First-principles data

Calculations on the Sn5HgSe6 (010) surface [C2/m] (film 18.8 angstroms in thickness) with DFT-LDA yield a density of states within about 0.2 eV of the Fermi level of 0.229 states/eV per atom.
With GGA-PBEsol, we obtain for a neutral O vacancy defect (site 2 of 3) in BaSnNb2O8 [P-1] (36-atom host supercell, chemical potentials taken from the elemental phases) a formation energy of 5.63 eV.
Calculations on Pt5NiCu6 [Immm] with r2SCAN meta-GGA yield a lattice constant a of 3.804 Å, a lattice constant b of 7.247 Å and a lattice constant c of 11.42 Å.
With HSE12s, we obtain for TiAgCuAl9 [P4mm] a density of states within about 0.4 eV of the Fermi level of 0.334 states/eV per atom.
With r²SCAN+rVV10, we obtain for Hf substituting for In (site 1 of 5) in In5AlAs2Sb4 [Pm] (1 in 10) (remark: doubtful) a substitution energy of 1.00 eV.
With r²SCAN+D4, we obtain for In2S3 [R-3c] a formation energy of -0.83 eV/atom. As measured, In2S3 (I41/amd) has a formation enthalpy of -356 kJ/mol.
Calculations on the YPt2Sn (10-10) surface [P6_3/mmc] (film 3.9 angstroms in thickness) with r²SCAN+rVV10+SOC (remark: doubtful: it includes the strain energy of another functional's geometry) yield a surface energy of 2.03 J/m2.
Calculations on TiSiSb [P4/nmm] with r2SCAN meta-GGA yield a calculated band gap of 0.00 eV.
With HSE06 hybrid DFT, we obtain for Ge incorporated on the Sb sublattice (site 3 of 3) in Ga7As2Sb5 [I-4m2] (sublattice concentration 1/10) a substitution energy of 0.90 eV.
Calculations on Ag3HfF7 [Cm] with HSE06 hybrid DFT yield a calculated widest gap near the Fermi level of 3.940 eV, a calculated gap between filled and empty levels of 3.940 eV, a shear modulus (Hill average) of 11.20 GPa, a Young's modulus (Hill average) of 30.86 GPa and a Poisson's ratio (Hill average) of 0.377.
With r2SCAN meta-GGA, we obtain for La incorporated on the Y sublattice in YNiGe [Pnma] (sublattice concentration 1/8) a density of states within about 0.4 eV of the Fermi level of 0.563 states/eV per atom.
With GGA-PBEsol, we obtain for the Hf2InN (11-20) surface [R3m] (film 6.4 angstroms in thickness) a surface energy of 1.91 J/m2.
Calculations on a neutral Sn vacancy defect (site 4 of 5) in Au4AgCu2Sn5 [P3m1] (36-atom host supercell, chemical potentials taken from the elemental phases) with MACE-MPA-0 (machine-learned potential) yield a formation energy of 1.02 eV.
With r²SCAN+rVV10, we obtain for Ag incorporated on the Mg sublattice (site 3 of 3) in Mg3Cd3S5Se [Pm] (sublattice concentration 1/6) a substitution energy of 4.09 eV.
With r2SCAN meta-GGA, we obtain for Sn incorporated on the In sublattice in Ag3In [P6_3/mmc] (sublattice concentration 1/6) a lattice constant a of 5.955 Å, a lattice constant c of 4.800 Å, a mean distance from the doped site to its 12 nearest neighbours of 2.984 Å and a change in volume per atom of 0.505 %.
Calculations on Pb incorporated on the Al sublattice (12-fold site) in HfFe4Al8 [I4/mmm] (sublattice concentration 1/32) with r2SCAN meta-GGA yield a density of states within about 0.4 eV of the Fermi level of 0.446 states/eV per atom, a spin polarisation near the Fermi level of -22.25 %, a net spin moment of the cell of 25.89 μB and a largest spin moment on one atom of 2.002 μB.
Calculations on Hg incorporated on the Al sublattice in TiAuAl [F-43m] (sublattice concentration 1/8) with DD-r²SCANH yield a calculated gap between filled and empty levels of 0.000 eV.
Calculations on a neutral Fe vacancy defect in FeSb2O6 [P4_2/mnm] (periodic cell with 36 atoms) with r2SCAN meta-GGA yield a mean outward shift of the defect site's first shell of neighbours of 0.063 Å and a largest shift of a host atom of 0.101 Å.
With r2SCAN meta-GGA, we obtain for Au incorporated on the Al sublattice in A15 Nb3Al (sublattice concentration 1/8) a lattice constant a of 5.188 Å, a mean distance from the doped site to its 12 nearest neighbours of 2.935 Å and a change in volume per atom of 0.304 %.
Calculations on Ta incorporated on the W sublattice in TiW2NbSe8 [P-6m2] (sublattice concentration 1/8) with r²SCAN+rVV10 (remark: doubtful: the cells may differ in a second way, such as a distortion that only some of them made, so their differences needn't come from the stated change) yield a density of states within about 0.4 eV of the Fermi level of 0.392 states/eV per atom.
With r2SCAN meta-GGA, we obtain for Nb incorporated on the vanadium sublattice in VMoPtNi [Pmmm] (sublattice concentration 1/8) a substitution energy of 0.05 eV.
Calculations on ScTe [P6_3/mmc] with r²SCAN+SOC yield a density of states within about 0.4 eV of the Fermi level of 0.655 states/eV per atom.
With HSE06 hybrid DFT, we obtain for ZrSb [Cmcm] a density of states within about 0.4 eV of the Fermi level of 0.470 states/eV per atom.
With r²SCAN+rVV10, we obtain for a neutral F vacancy defect in KCdCO3F [P-6c2] (periodic cell with 42 atoms) a net spin moment of the cell of 1 μB and a largest spin moment on one atom of 0.057 μB.
Calculations on Ge incorporated on the B sublattice in In2BNP2 [P3m1] (sublattice concentration 1/4) with GGA-PBEsol yield a density of states within about 0.4 eV of the Fermi level of 0.143 states/eV per atom.
Calculations on a neutral P antisite on the Ga site in InGaB2P4 [Amm2] (32-atom host supercell, chemical potentials taken from the elemental phases) with HSE06 hybrid DFT (remark: doubtful: it includes the strain energy of another functional's geometry) yield a formation energy of 2.80 eV.
With optB86b-vdW, we obtain for Au incorporated on the Al sublattice in CuAlTe2 [I-42d] (sublattice concentration 1/10) (remark: doubtful: it includes the strain energy of another functional's geometry) a substitution energy of 1.51 eV.
With HSE06 hybrid DFT, we obtain for Sn incorporated on the Al sublattice (next to 6 Al and 6 Cu) in Cu3Al4 [R-3m] (x_Sn = 2.78%) a density of states within about 0.4 eV of the Fermi level of 0.267 states/eV per atom.
With GGA-PBEsol, we obtain for Ga substituting for Cd in Mg3CdS4 [P-43m] (1 in 8) (remark: doubtful: the moment doesn't fit the electron count, so bands are partly filled on this k-mesh) a net spin moment of the cell of 0.750 μB and a largest spin moment on one atom of 0.186 μB.
With HSE06+D3(BJ), we obtain for a sheet of ZnBi2F12 [P-1] (1-layer) a calculated smallest direct gap of 4.581 eV.
With optB88-vdW, we obtain for the D03 Ta3W (110) surface (film 6.9 angstroms in thickness) a density of states within about 0.2 eV of the Fermi level of 1.097 states/eV per atom.
Calculations on Ga incorporated on the Hg sublattice in Cu2HgGeS3Se [Cm] (sublattice concentration 1/4) with r2SCAN meta-GGA yield a lattice constant a of 7.859 Å, a lattice constant b of 7.832 Å, a lattice constant c of 6.613 Å, a mean distance from the doped site to its 4 nearest neighbours of 2.384 Å and a change in volume per atom of -0.633 %.